Relaxed structures from a DFT study of a Si vacancy near the interface of SiO2 on 4H-SiC(11-20)

They can include metastable forms and reference structures, such as a clean host or a free molecule. Learned potentials proposed many of the starting structures, and made any amorphous part.

A periodic cell (C160H8O114Si211, charge -3, net moment 1 μB), relaxed in HSE06:
493
Lattice="10.6618 10.0772 0 -10.6618 10.0772 0 0.455 0.5969 26.1351" pbc="T T T"
C -2.556 12.191 0.543
C 8.104 12.189 0.543
C -4.246 9.518 0.62
C 6.415 9.519 0.623
Si -7.859 10.225 0.634
Si 2.8 10.225 0.636
C -7.831 12.149 0.589
C 2.827 12.149 0.596
Si 4.572 5.186 0.738
C -6.111 7.072 0.668
C 4.548 7.074 0.667
Si -4.319 7.618 0.677
Si 6.341 7.619 0.678
Si -2.544 10.285 0.733
Si 8.117 10.284 0.736
Si 4.573 15.261 0.739
Si 1.027 2.631 0.775
C 0.935 4.528 0.79
C -4.324 4.593 0.837
Si -0.739 5.349 0.806
C -0.613 7.219 0.752
C -9.582 9.511 0.761
C 1.077 9.511 0.76
Si 1.024 12.709 0.778
Si -4.33 12.803 0.784
Si 6.332 12.8 0.787
C 0.935 14.606 0.791
C -4.325 14.673 0.832
Si -0.74 15.428 0.806
C -0.61 17.297 0.755
Si 1.173 7.668 0.907
Si 1.175 17.745 0.907
Si 0.128 0.168 2.236
Si -1.64 2.725 2.153
C 3.685 4.547 2.249
C -3.39 7.105 2.23
C 7.272 7.106 2.229
Si -1.614 7.769 2.247
C -6.987 9.613 2.202
C 3.674 9.613 2.202
C -1.647 9.656 2.24
C 9.016 9.656 2.242
Si -5.212 10.222 2.172
Si 0.126 10.245 2.236
Si 5.449 10.222 2.173
Si -6.964 12.74 2.195
Si 3.697 12.74 2.198
Si -1.641 12.804 2.154
Si -1.614 17.846 2.249
C 0.122 2.052 2.265
C -1.634 4.617 2.281
Si -3.41 5.222 2.326
Si 1.912 5.157 2.301
Si -6.941 7.709 2.261
Si 3.72 7.709 2.26
C -5.2 12.11 2.264
C 0.12 12.129 2.267
C 5.461 12.11 2.267
C 3.685 14.624 2.251
C -1.634 14.695 2.28
Si 1.912 15.235 2.302
Si -3.411 15.3 2.322
C 1.984 7.028 2.382
C 1.986 17.105 2.383
C -4.305 9.614 3.728
C 6.357 9.614 3.729
C -7.869 12.133 3.741
C 2.793 12.133 3.743
C -2.529 12.163 3.725
C 8.133 12.162 3.725
Si 1.013 2.676 3.803
C -4.312 4.569 3.821
C 1.017 4.558 3.823
Si -0.75 5.21 3.819
Si 4.579 5.196 3.792
C -6.047 7.096 3.779
C -0.745 7.112 3.788
C 4.614 7.096 3.777
Si -4.281 7.73 3.776
Si 1.037 7.716 3.835
Si 6.381 7.729 3.776
C -9.633 9.606 3.769
C 1.028 9.607 3.767
Si -7.861 10.241 3.759
Si 2.801 10.241 3.758
Si -2.535 10.271 3.771
Si 8.128 10.269 3.773
Si -4.312 12.757 3.791
Si 1.012 12.754 3.804
Si 6.351 12.756 3.794
C -4.312 14.647 3.815
C 1.018 14.636 3.824
Si -0.75 15.288 3.819
Si 4.579 15.274 3.794
C -0.743 17.19 3.789
Si 1.038 17.794 3.836
Si 0.133 0.165 5.319
C 0.127 2.055 5.326
Si -1.645 2.69 5.302
C -1.643 4.577 5.333
C 3.687 4.571 5.316
Si -3.418 5.205 5.346
Si 1.915 5.2 5.348
C -3.406 7.102 5.311
C 1.924 7.096 5.349
C 7.257 7.103 5.309
Si -6.961 7.722 5.317
Si -1.636 7.732 5.325
Si 3.702 7.72 5.316
C -6.973 9.611 5.294
C -1.648 9.623 5.301
C 3.689 9.61 5.291
C 9.014 9.623 5.303
Si -5.198 10.243 5.293
Si 0.133 10.244 5.316
Si 5.464 10.241 5.294
C -5.199 12.134 5.313
C 0.128 12.134 5.326
C 5.463 12.134 5.317
Si -6.977 12.758 5.301
Si -1.646 12.77 5.303
Si 3.684 12.758 5.301
C 3.688 14.648 5.318
C -1.641 14.656 5.332
Si -3.418 15.283 5.342
Si 1.914 15.278 5.349
Si -1.636 17.808 5.327
C 1.925 17.174 5.35
C -6.074 7.099 6.84
C 4.588 7.098 6.837
C -9.64 9.614 6.85
C -4.31 9.614 6.829
C 1.021 9.615 6.846
C 6.352 9.614 6.828
Si -7.863 10.244 6.846
Si 2.799 10.243 6.842
Si -2.536 10.252 6.847
C -7.868 12.136 6.832
C -2.537 12.143 6.834
C 2.795 12.138 6.83
C 8.125 12.14 6.836
Si 1.018 2.683 6.871
C -4.309 4.573 6.865
C 1.022 4.572 6.868
Si -0.75 5.207 6.868
Si 4.581 5.202 6.861
C -0.746 7.104 6.85
Si -4.301 7.727 6.85
Si 1.031 7.726 6.875
Si 6.363 7.724 6.852
Si 8.127 10.246 6.851
Si -4.314 12.765 6.861
Si 1.017 12.763 6.871
Si 6.349 12.76 6.863
C -4.307 14.652 6.853
C 1.026 14.651 6.87
Si -0.75 15.285 6.872
Si 4.58 15.281 6.861
C -0.744 17.182 6.851
Si 1.03 17.802 6.878
C 0.125 2.062 8.401
Si -1.649 2.686 8.391
C -1.644 4.575 8.384
C 3.688 4.572 8.381
Si -3.414 5.206 8.399
Si 1.916 5.204 8.409
C -3.41 7.1 8.374
C 1.919 7.101 8.393
C 7.254 7.103 8.37
Si -6.966 7.725 8.382
Si -1.638 7.731 8.39
Si 3.699 7.721 8.381
C -6.977 9.612 8.375
C -1.649 9.619 8.373
C 3.685 9.612 8.367
C 9.015 9.616 8.377
Si -5.201 10.249 8.384
Si 5.462 10.241 8.385
Si 0.127 10.252 8.394
C -5.204 12.139 8.382
C 0.126 12.144 8.4
C 5.46 12.138 8.39
Si -6.979 12.762 8.385
Si -1.651 12.771 8.395
Si 3.682 12.762 8.38
C -1.637 14.656 8.385
C 3.694 14.651 8.384
Si -3.417 15.282 8.401
Si 1.916 15.283 8.413
C 1.923 17.179 8.396
Si -1.636 17.801 8.397
Si 0.128 20.323 8.399
C -4.295 4.574 9.927
C 1.012 4.576 9.927
Si -0.752 5.207 9.92
Si 4.592 5.196 9.934
C -6.066 7.098 9.894
C -0.745 7.104 9.911
C 4.592 7.095 9.888
Si -4.296 7.729 9.915
Si 1.028 7.732 9.93
Si 6.372 7.716 9.925
C -9.648 9.619 9.928
C -4.315 9.612 9.91
C 1.01 9.624 9.92
C 6.346 9.614 9.91
Si -7.872 10.245 9.926
Si 2.79 10.244 9.915
Si 8.122 10.237 9.928
Si -2.542 10.257 9.919
C -7.879 12.134 9.903
C -2.543 12.145 9.916
C 2.788 12.137 9.894
C 8.122 12.137 9.92
Si -4.32 12.778 9.942
Si 6.347 12.759 9.945
C -4.294 14.659 9.905
C 1.035 14.656 9.937
Si -0.751 15.282 9.94
Si 4.593 15.281 9.926
C -0.736 17.179 9.913
Si 1.03 17.803 9.938
Si 1.013 2.689 9.955
Si 1.012 12.771 9.959
C -1.633 4.573 11.445
C 3.66 4.571 11.433
C -3.386 7.106 11.437
C 1.919 7.105 11.442
C 7.28 7.098 11.427
Si -6.958 7.717 11.431
Si 3.702 7.711 11.423
C -1.659 9.626 11.44
C 3.673 9.604 11.432
C 9.011 9.614 11.448
Si -6.982 12.773 11.44
Si 3.674 12.758 11.433
C 3.718 14.641 11.444
C -1.624 14.658 11.447
C 1.939 17.182 11.45
C 0.118 2.078 11.511
Si -1.657 2.68 11.468
Si -3.406 5.203 11.469
Si 1.923 5.209 11.464
Si -1.619 7.744 11.453
C -6.985 9.604 11.455
Si 5.443 10.24 11.464
Si -5.222 10.265 11.452
Si 0.115 10.271 11.472
C -5.223 12.127 11.45
C 5.448 12.139 11.473
C 0.114 12.164 11.502
Si -1.662 12.787 11.476
Si -3.425 15.269 11.527
Si 1.948 15.286 11.479
Si -1.615 17.792 11.472
Si 0.119 20.329 11.481
C -6.004 7.04 12.893
C 4.629 7.045 12.878
C -7.903 12.132 12.939
C 2.74 12.113 12.896
C -4.361 14.626 12.904
C -4.279 4.556 13.016
C 1.071 4.624 13.034
Si -0.713 5.231 12.957
Si 4.635 5.158 12.979
C -0.722 7.113 12.982
Si 6.378 7.697 12.956
Si -4.28 7.763 12.951
Si 1.057 7.752 12.99
C 0.993 9.621 12.987
C 6.298 9.613 12.976
C -4.359 9.653 12.988
Si 2.764 10.236 12.971
Si 8.073 10.188 12.996
Si -7.887 10.254 13
Si -2.581 10.265 12.977
C -2.574 12.142 12.986
C 8.087 12.105 12.989
Si -4.323 12.846 13.005
C 1.132 14.708 13.027
Si 4.605 15.232 13.002
Si -0.71 15.281 13
C -0.693 17.177 12.985
Si 1.068 17.816 13.007
C 1.008 19.702 13.007
Si 1.032 2.727 13.068
Si 6.328 12.731 13.05
Si 1.017 12.813 13.073
Si -1.686 2.724 14.428
Si -6.79 7.714 14.386
Si 3.819 7.695 14.363
C -1.68 9.561 14.44
Si 3.586 12.645 14.425
Si -1.675 12.884 14.436
C -1.629 4.609 14.462
Si -3.378 5.304 14.488
C -3.403 7.167 14.493
C 2.031 7.223 14.497
C 7.242 7.276 14.492
Si -1.643 7.713 14.508
C 3.689 9.537 14.452
C 8.988 9.513 14.46
C -6.917 9.562 14.49
Si 0.033 10.221 14.501
Si 10.678 10.204 14.504
Si -7.051 12.748 14.462
C -1.441 14.638 14.466
C 2.098 17.303 14.517
Si -1.653 17.69 14.532
C 0.056 2.034 14.584
C 3.72 4.557 14.564
Si 2.002 5.348 14.572
Si 5.47 10.11 14.642
Si -5.191 10.305 14.594
C 0.083 12.084 14.58
C 5.368 12.064 14.584
C -5.252 12.226 14.568
C 3.748 14.564 14.575
Si 2.007 15.403 14.597
H -2.159 9.953 15.344
H 8.458 9.854 15.359
H 2.874 12.172 15.625
O -5.895 7.293 15.727
O 2.978 9.542 15.73
H -7.737 12.225 15.663
O -4.945 13.057 15.721
O 0.96 5.067 15.798
O -0.978 6.92 15.833
O 4.549 7.284 15.753
O 6.146 9.258 15.826
O -7.589 9.496 15.791
O -4.447 9.497 15.831
O -0.892 16.992 15.84
O -4.224 5.011 15.855
Si -0.641 5.319 15.884
Si 1.766 8.42 15.923
O 0.499 9.422 15.855
O 5.496 12.759 15.863
Si -5.604 14.587 15.94
O 1.046 15.177 15.873
Si -0.614 15.356 15.859
Si 1.792 18.503 15.936
O 0.58 19.569 15.861
O 0.336 2.431 15.974
Si 6.211 7.321 16.017
Si -4.366 7.854 15.952
O -2.156 12.391 15.96
O 8.456 12.428 15.958
O 0.383 12.487 15.959
Si 5.002 14.338 15.966
O -4.455 15.663 16.139
Si -0.97 2.82 16.918
Si -0.927 12.901 16.896
O -1.049 4.436 17.198
O -0.98 14.501 17.221
O 1.673 7.645 17.338
O 4.234 4.459 17.37
O -3.744 7.528 17.429
O 4.377 14.656 17.418
O 1.7 17.74 17.35
O 6.908 7.499 17.517
O -0.973 2.097 18.333
O -0.915 12.159 18.317
Si 1.727 7.81 18.929
Si -3.52 8.152 18.91
Si 7.136 8.18 18.926
Si -6.149 14.305 18.913
Si 1.728 17.875 18.942
O -2.072 8.885 18.992
O 8.59 8.923 19.01
Si 4.551 14.32 18.969
O 3.308 8.009 19.248
O -4.829 9.083 19.171
O 5.841 9.135 19.206
O -7.351 7.992 19.268
O -6.548 12.8 19.307
O 4.075 12.826 19.277
O -4.599 14.463 19.345
O 0.622 8.933 19.351
O 6.104 14.42 19.388
O 0.627 18.99 19.372
O -7.049 10.385 19.688
O 3.601 10.398 19.671
O 3.645 5.21 19.848
O 1.37 6.497 19.822
O 1.384 16.552 19.823
Si -1.338 2.13 19.895
Si -6.276 9.014 19.881
Si 4.385 9.029 19.872
Si -1.342 12.229 19.854
O 3.69 15.312 19.886
Si -0.832 9.244 19.991
Si -0.831 19.306 20.007
O -3.493 7.102 20.138
O 7.774 12.549 20.147
O -2.893 12.599 20.065
O 7.176 7.187 20.209
O 1.746 2.087 20.256
Si -7.344 11.824 20.267
Si 3.303 11.829 20.252
O 1.731 12.157 20.257
O -1.003 10.775 20.439
O 9.72 10.768 20.461
Si -3.802 13.818 20.588
O -0.501 3.222 20.735
O -0.511 13.296 20.741
Si 6.884 13.786 20.651
Si 2.433 5.709 20.765
Si 2.443 15.784 20.781
Si 0.981 3.026 21.318
O -2.916 4.888 21.323
Si 0.97 13.1 21.318
O -2.943 14.983 21.292
O -0.924 8.462 21.399
O -6.05 8.652 21.442
O 4.575 8.662 21.439
O -0.929 18.522 21.414
O 1.67 4.471 21.457
O 1.689 14.534 21.456
Si -3.485 6.371 21.574
Si -3.492 16.463 21.592
O -4.811 13.316 21.733
O -6.923 11.87 21.826
O 3.743 11.883 21.805
O 5.85 13.325 21.782
O 3.03 6.605 21.982
O 3.033 16.688 21.997
O -4.993 6.365 22.177
O 5.66 6.376 22.197
Si -6.249 7.363 22.39
Si 4.4 7.37 22.383
O -2.543 7.028 22.71
Si -5.632 12.313 22.664
Si 5.019 12.296 22.679
O -2.538 17.08 22.75
O 1.01 2.324 22.791
Si -1.666 8.376 22.817
O 1.009 12.401 22.793
Si -1.671 18.435 22.831
O -4.743 11.029 23.017
O 5.911 11.013 23.018
O -2.668 9.589 23.16
O 7.991 9.577 23.167
O -6.272 7.869 23.922
O 4.37 7.877 23.917
Si -3.458 10.752 23.95
O -0.532 8.287 23.978
Si 7.2 10.742 23.951
O -2.56 12.102 23.967
O 8.091 12.099 23.965
O -6.103 13.017 24.031
O 4.54 12.986 24.048
O -0.529 18.361 23.986
O -0.616 3.771 24.082
O -0.611 13.857 24.085
Si 0.866 3.137 24.175
Si 0.866 13.216 24.177
O 2.232 4.017 24.363
O 2.232 14.097 24.366
O -3.06 4.554 24.466
O -3.059 14.632 24.465
Si -2.009 3.299 24.781
Si -2.005 13.382 24.781
Si 3.651 3.665 25.133
Si 3.646 13.738 25.142
Si -6.704 8.338 25.393
Si 3.953 8.34 25.391
Si -0.36 8.974 25.422
O -4.174 10.475 25.405
O 6.485 10.475 25.408
Si -0.359 19.052 25.426
Si -2.89 5.785 25.535
O -3.215 7.403 25.485
O 7.446 7.408 25.487
O -6.791 9.975 25.497
O 3.867 9.977 25.498
Si -2.891 15.867 25.529
O 0.773 2.447 25.642
O 4.319 5.092 25.555
O 0.965 9.949 25.553
O -1.512 10.106 25.55
O 9.15 10.107 25.552
O 0.773 12.525 25.643
O 4.324 15.162 25.555
O 0.967 20.026 25.554
O -1.282 5.644 25.706
O 2.466 7.739 25.724
H -4.642 12.968 25.749
O -1.284 15.726 25.706
O 2.47 17.816 25.722
H 6.019 12.967 25.752
H 1.914 5.525 26.055
H 1.914 15.602 26.056

A periodic cell (C160H8O114Si211, charge -4), relaxed in HSE06:
493
Lattice="10.6618 10.0772 0 -10.6618 10.0772 0 0.455 0.5969 26.1351" pbc="T T T"
C -2.556 12.189 0.544
C 8.104 12.188 0.543
C -4.246 9.516 0.626
C 6.415 9.517 0.622
Si -7.86 10.222 0.635
Si 2.8 10.223 0.635
C -7.831 12.147 0.593
C 2.827 12.147 0.593
Si 4.572 5.186 0.74
C -6.112 7.07 0.668
C 4.548 7.074 0.662
Si -4.319 7.616 0.679
Si 6.342 7.618 0.678
Si -2.544 10.283 0.737
Si 8.117 10.282 0.735
Si 4.572 15.259 0.739
Si 1.028 2.631 0.781
C 0.936 4.527 0.791
C -4.325 4.592 0.836
Si -0.739 5.348 0.808
C -0.612 7.217 0.752
C -9.584 9.509 0.758
C 1.077 9.509 0.759
Si 1.024 12.708 0.778
Si -4.329 12.801 0.787
Si 6.331 12.799 0.786
C 0.935 14.604 0.791
C -4.324 14.672 0.834
Si -0.74 15.426 0.807
C -0.613 17.295 0.751
Si 1.174 7.666 0.906
Si 1.172 17.743 0.907
Si 0.128 0.167 2.237
Si -1.64 2.724 2.155
C -3.389 7.104 2.23
C 7.272 7.106 2.23
Si -1.613 7.768 2.249
C -6.987 9.612 2.201
C 3.674 9.612 2.201
C -1.645 9.655 2.241
C 9.016 9.655 2.241
Si -5.212 10.222 2.175
Si 0.128 10.244 2.237
Si 5.449 10.221 2.174
Si -6.963 12.74 2.199
Si 3.696 12.739 2.197
Si -1.64 12.803 2.156
C 3.684 14.623 2.249
Si -1.614 17.845 2.249
C 0.122 2.051 2.268
C 3.686 4.548 2.251
C -1.633 4.616 2.281
Si -3.41 5.221 2.327
Si 1.913 5.157 2.304
Si -6.942 7.708 2.262
Si 3.721 7.709 2.26
C -5.199 12.11 2.266
C 0.121 12.129 2.267
C 5.461 12.109 2.265
C -1.633 14.695 2.281
Si 1.911 15.234 2.303
Si -3.411 15.299 2.325
C 1.986 7.028 2.381
C 1.985 17.105 2.382
C -4.304 9.614 3.729
C 6.357 9.614 3.728
C -7.868 12.133 3.743
C 2.793 12.133 3.742
C -2.528 12.163 3.725
C 8.133 12.162 3.725
Si 1.013 2.676 3.807
C -4.312 4.569 3.819
C 1.018 4.558 3.824
Si -0.748 5.21 3.821
Si 4.58 5.197 3.796
C -6.047 7.096 3.778
C -0.743 7.112 3.788
C 4.615 7.097 3.778
Si -4.28 7.73 3.777
Si 1.04 7.717 3.837
Si 6.382 7.729 3.78
C -9.633 9.606 3.768
C 1.029 9.606 3.768
Si -7.86 10.242 3.76
Si 2.802 10.241 3.761
Si -2.533 10.271 3.774
Si 8.128 10.269 3.774
Si -4.31 12.757 3.795
Si 1.012 12.754 3.806
Si 6.35 12.755 3.794
C -4.311 14.647 3.817
C 1.018 14.636 3.824
Si -0.75 15.288 3.822
Si 4.579 15.273 3.794
C -0.744 17.19 3.788
Si 1.037 17.794 3.838
Si 0.133 0.166 5.321
C 0.128 2.057 5.327
Si -1.645 2.691 5.305
C -1.642 4.579 5.333
C 3.69 4.572 5.319
Si -3.417 5.206 5.347
C -3.404 7.103 5.309
C 7.257 7.104 5.312
Si -6.96 7.723 5.319
Si -1.634 7.733 5.328
Si 3.704 7.721 5.322
C -6.972 9.612 5.293
C -1.646 9.624 5.302
C 3.69 9.611 5.293
C 9.015 9.624 5.302
Si -5.197 10.244 5.296
Si 0.135 10.244 5.321
Si 5.465 10.241 5.298
C -5.198 12.136 5.314
C 0.128 12.134 5.326
C 5.463 12.135 5.314
Si -6.976 12.76 5.304
Si -1.645 12.771 5.306
Si 3.684 12.758 5.302
C 3.688 14.649 5.317
C -1.641 14.657 5.333
Si -3.418 15.284 5.348
Si -1.636 17.809 5.331
Si 1.917 5.201 5.351
C 1.927 7.097 5.35
Si 1.914 15.278 5.352
C 1.925 17.174 5.35
C -6.072 7.101 6.838
C 4.589 7.1 6.842
C -9.64 9.616 6.849
C -4.308 9.616 6.828
C 1.023 9.616 6.849
C 6.352 9.616 6.829
Si -7.863 10.246 6.848
Si 2.802 10.244 6.85
C -7.867 12.139 6.831
C -2.535 12.145 6.835
C 2.795 12.139 6.829
C 8.125 12.143 6.834
Si 1.019 2.685 6.874
C -4.308 4.575 6.862
C 1.024 4.574 6.869
Si -0.747 5.209 6.871
Si 4.584 5.205 6.869
C -0.742 7.106 6.851
Si -4.299 7.729 6.851
Si 1.035 7.727 6.881
Si 6.364 7.725 6.862
Si 8.127 10.247 6.854
Si -2.533 10.253 6.852
Si -4.313 12.768 6.866
Si 1.017 12.764 6.875
Si 6.349 12.761 6.863
C -4.305 14.655 6.858
C 1.025 14.652 6.87
Si -0.751 15.287 6.878
Si 4.58 15.282 6.862
C -0.744 17.184 6.853
Si 1.03 17.803 6.882
C 0.125 2.065 8.4
Si -1.649 2.688 8.394
C -1.641 4.578 8.383
C 3.691 4.576 8.386
Si -3.411 5.209 8.399
Si 1.921 5.207 8.414
C -3.405 7.103 8.37
C 1.925 7.104 8.396
C 7.253 7.106 8.38
Si -6.966 7.727 8.383
Si -1.632 7.734 8.394
Si 3.705 7.723 8.395
C -6.975 9.614 8.373
C -1.644 9.62 8.375
C 3.687 9.614 8.374
C 9.015 9.619 8.377
Si 5.465 10.242 8.393
Si -5.199 10.252 8.385
Si 0.132 10.254 8.402
C -5.202 12.142 8.383
C 0.127 12.145 8.401
C 5.46 12.141 8.383
Si -6.977 12.766 8.386
Si -1.65 12.774 8.4
Si 3.683 12.763 8.382
C -1.638 14.658 8.389
C 3.693 14.653 8.382
Si -3.417 15.286 8.414
Si 1.915 15.285 8.417
C 1.923 17.182 8.396
Si -1.638 17.804 8.405
Si 0.126 20.325 8.402
C -4.293 4.581 9.921
C 1.017 4.579 9.929
Si -0.746 5.211 9.923
Si 4.597 5.202 9.947
C -6.064 7.1 9.89
C -0.735 7.107 9.911
C 4.596 7.099 9.9
Si -4.291 7.732 9.913
Si 1.04 7.735 9.941
C -9.649 9.624 9.927
C -4.31 9.611 9.904
C 1.017 9.626 9.925
C 6.347 9.619 9.912
Si -7.874 10.248 9.925
Si 2.798 10.245 9.932
Si 8.12 10.241 9.935
Si -2.537 10.258 9.924
C -7.88 12.137 9.897
C -2.543 12.145 9.917
C 2.787 12.139 9.892
C 8.121 12.143 9.917
Si 6.345 12.764 9.94
C -4.292 14.663 9.916
C 1.032 14.659 9.938
Si -0.755 15.287 9.95
Si 4.594 15.284 9.925
C -0.739 17.183 9.917
Si 1.025 17.806 9.942
Si 1.013 2.692 9.957
Si 6.377 7.721 9.953
Si -4.319 12.783 9.951
Si 1.012 12.773 9.964
C -1.628 4.582 11.444
C 3.665 4.571 11.444
C -3.375 7.113 11.429
C 1.933 7.107 11.449
Si -6.964 7.719 11.425
C -6.987 9.602 11.447
C -1.647 9.626 11.442
C 3.683 9.609 11.449
C 9.007 9.623 11.449
Si -5.224 10.258 11.444
C -5.227 12.114 11.446
Si -6.981 12.773 11.435
Si 3.673 12.762 11.432
C 3.714 14.647 11.438
C 1.934 17.187 11.45
C 0.112 2.084 11.505
Si -1.662 2.687 11.472
Si -3.4 5.215 11.462
Si 1.931 5.214 11.47
C 7.276 7.109 11.456
Si -1.605 7.747 11.457
Si 3.722 7.714 11.453
Si 5.455 10.248 11.483
Si 0.13 10.271 11.483
Si 10.771 10.256 11.484
C 0.113 12.165 11.503
C 5.445 12.153 11.455
Si -1.664 12.789 11.481
C -1.628 14.658 11.452
Si 1.943 15.292 11.482
Si -1.624 17.797 11.488
Si -3.426 15.279 11.556
C -6.005 7.049 12.881
C 4.65 7.042 12.901
Si -4.277 7.761 12.94
C -7.919 12.121 12.911
C 2.734 12.12 12.892
C -4.365 14.588 12.906
C -4.276 4.586 13.001
C 1.077 4.629 13.036
Si -0.707 5.237 12.96
Si 4.652 5.155 13
C -0.701 7.12 12.989
Si 6.409 7.717 13.048
Si 1.091 7.752 13.008
C -4.353 9.642 12.972
C 1.015 9.62 12.999
C 6.294 9.643 12.988
Si -7.901 10.244 12.988
Si 2.796 10.238 13.009
Si 8.063 10.198 13.011
Si -2.573 10.26 12.977
C -2.572 12.131 12.984
C 8.081 12.125 12.987
Si -4.324 12.825 13.009
Si 6.321 12.765 13.024
C 1.125 14.714 13.026
Si 4.602 15.247 12.992
Si -0.721 15.291 13.007
C -0.708 17.183 12.995
Si 1.043 17.822 13.008
C 0.998 19.707 13.006
Si 1.024 2.731 13.063
Si 1.013 12.818 13.075
Si -1.691 2.732 14.431
Si -6.806 7.704 14.374
Si 3.906 7.706 14.412
C -1.669 9.564 14.442
Si -7.067 12.702 14.43
Si 3.571 12.704 14.406
Si -1.671 12.874 14.433
C -1.629 4.621 14.462
Si -3.376 5.318 14.48
C -3.398 7.178 14.482
C 2.089 7.22 14.515
C 7.238 7.228 14.519
Si -1.638 7.72 14.507
C -6.93 9.547 14.474
C 3.746 9.545 14.506
C 8.993 9.534 14.461
Si 0.048 10.217 14.506
Si 10.664 10.216 14.512
C -5.276 12.162 14.544
C 5.331 12.169 14.506
C -1.424 14.613 14.468
C 2.081 17.312 14.51
Si -1.72 17.709 14.548
C 0.058 2.049 14.583
C 3.716 4.512 14.577
Si 2.014 5.345 14.578
Si -5.203 10.268 14.564
C 0.089 12.075 14.584
C 3.728 14.616 14.566
Si 1.991 15.422 14.593
Si 5.514 10.255 14.692
H 8.394 9.858 15.331
H -2.151 9.958 15.344
H -7.749 12.166 15.628
H 2.873 12.216 15.611
O -5.903 7.289 15.713
O 0.959 5.083 15.797
O -0.982 6.933 15.839
O 4.696 7.238 15.767
O -7.583 9.485 15.784
O -4.458 9.487 15.817
O 3.021 9.509 15.785
O 5.496 12.826 15.805
O -5.038 12.904 15.767
O -0.897 16.997 15.837
O -4.233 5.065 15.852
Si -0.642 5.332 15.883
Si -4.374 7.845 15.939
Si 1.791 8.411 15.932
O 0.524 9.413 15.853
Si 4.992 14.385 15.944
O 1.043 15.183 15.876
Si -0.62 15.368 15.853
Si 1.782 18.508 15.927
O 0.591 19.594 15.869
O 0.345 2.455 15.971
Si 6.328 6.923 15.981
O 6.287 9.863 15.972
O -2.162 12.386 15.959
O 0.381 12.484 15.963
O 8.461 12.459 15.965
Si -5.683 14.422 15.988
O -4.445 15.378 16.262
Si -0.962 2.84 16.914
Si -0.931 12.911 16.887
O -1.041 4.457 17.204
O -0.986 14.508 17.221
O 1.66 7.63 17.346
O 1.699 17.734 17.339
O 4.137 4.356 17.404
O -3.768 7.532 17.429
O 4.369 14.684 17.407
O 6.929 7.383 17.461
O -0.948 2.122 18.333
O -0.92 12.166 18.312
Si 7.133 8.11 18.85
Si 1.701 7.804 18.933
Si -3.55 8.155 18.907
Si -6.191 14.256 18.945
Si 4.543 14.326 18.949
Si 1.717 17.853 18.928
O -2.099 8.882 18.997
O 8.584 8.864 18.965
O 5.832 9.046 19.142
O -4.856 9.093 19.172
O -7.361 7.966 19.264
O 3.276 7.997 19.27
O 0.598 8.932 19.347
O 4.035 12.845 19.263
O -6.513 12.74 19.364
O 6.096 14.407 19.371
O -4.642 14.468 19.36
O 0.614 18.962 19.365
O 3.649 10.398 19.638
O -7.115 10.348 19.737
O 1.336 6.496 19.835
Si 4.393 9.006 19.837
Si -1.353 12.232 19.844
O 1.379 16.528 19.815
Si -1.352 2.113 19.88
O 3.579 5.15 19.867
Si -6.3 8.994 19.887
O 3.708 15.326 19.885
Si -0.855 9.245 19.987
Si -0.857 19.272 19.972
O -3.53 7.107 20.14
O 7.761 12.539 20.13
O -2.904 12.609 20.052
O 7.181 7.147 20.17
Si 3.306 11.813 20.231
O 1.742 2.117 20.273
Si -7.363 11.796 20.309
O 1.723 12.102 20.262
O 9.685 10.736 20.419
O -1.031 10.774 20.434
Si -3.824 13.812 20.587
Si 6.877 13.779 20.633
O -0.509 13.282 20.741
O -0.532 3.188 20.763
Si 2.39 5.706 20.781
Si 2.445 15.768 20.771
Si 0.953 3.03 21.339
O -2.924 4.886 21.302
Si 0.974 13.071 21.309
O -2.962 14.967 21.301
O -0.935 8.464 21.399
O -6.055 8.624 21.442
O 4.584 8.662 21.415
O 1.707 14.5 21.431
O -0.948 18.513 21.397
O 1.605 4.492 21.498
Si -3.501 6.363 21.569
Si -3.502 16.458 21.568
O -4.827 13.293 21.733
O 3.748 11.872 21.787
O 5.85 13.323 21.774
O -6.945 11.842 21.868
O 3.02 6.61 21.976
O 3.02 16.667 22.002
O -5.002 6.343 22.191
O 5.649 6.375 22.176
Si -6.26 7.34 22.394
Si 4.395 7.376 22.366
O -2.552 7.022 22.703
Si -5.64 12.299 22.677
Si 5.016 12.294 22.666
O -2.558 17.082 22.734
O 1.004 2.312 22.804
Si -1.674 8.369 22.816
O 1.01 12.392 22.795
Si -1.682 18.433 22.817
O -4.747 11.017 23.027
O 5.909 11.014 23.019
O -2.674 9.581 23.166
O 7.988 9.579 23.163
O -6.282 7.858 23.923
O 4.365 7.882 23.904
Si 7.198 10.743 23.949
O -0.54 8.28 23.979
Si -3.459 10.746 23.956
O -2.564 12.098 23.969
O 8.091 12.099 23.965
O -6.097 13.014 24.044
O 4.532 12.985 24.035
O -0.54 18.359 23.977
O -0.614 3.772 24.089
O -0.614 13.851 24.082
Si 0.866 3.133 24.184
Si 0.865 13.212 24.174
O 2.234 4.011 24.367
O 2.229 14.098 24.364
O -3.059 4.554 24.466
O -3.06 14.629 24.467
Si -2.009 3.298 24.782
Si -2.006 13.379 24.782
Si 3.652 3.662 25.139
Si 3.644 13.735 25.136
Si -6.707 8.333 25.393
Si 3.953 8.338 25.383
Si -0.363 8.97 25.422
O -4.176 10.474 25.411
O 6.485 10.474 25.407
Si -0.363 19.048 25.419
Si -2.89 5.784 25.535
O -3.216 7.402 25.485
O 7.448 7.405 25.487
O -6.793 9.971 25.496
O 3.866 9.976 25.495
O 9.15 10.106 25.55
Si -2.891 15.864 25.531
O 0.772 2.445 25.649
O 4.318 5.091 25.558
O 0.962 9.947 25.551
O -1.515 10.103 25.551
O 0.773 12.524 25.642
O 4.325 15.159 25.552
O 0.964 20.022 25.55
O -1.283 5.645 25.707
O 2.466 7.738 25.72
H 6.019 12.968 25.749
O -1.283 15.722 25.705
O 2.467 17.813 25.723
H -4.64 12.967 25.752
H 1.915 5.523 26.057
H 1.913 15.601 26.056
